DFT results

1. platinum dibromide (P2_1/c): GGA-PBEsol ε∞ (isotropic average) 7.666, long-wavelength index of refraction (isotropic average) 2.769
2. RbReCl6 (R-3), +1% biaxial strain in the (10-10) plane: r²SCAN lowest optical phonon frequency at Γ (imaginary shown as negative) 41.47 cm^-1
3. Sr2Ru4Si2AsP (Amm2), uniaxially strained by -2% along [010]: r²SCAN near-Fermi-level density of states (DOS, window half-width ≈ 0.2 eV) 0.448 states/eV per atom, strain energy 5.964 meV/atom, uniaxial stress σ (positive in tension) -5.049 GPa
4. CaSb2SnO6 (R3): HLE16 calculated E_gap 3.62 eV